crystal, symmetry, functional, net moment [μB per atom]
Fe2GaAl, Pmmm, r2SCAN meta-GGA, 0.00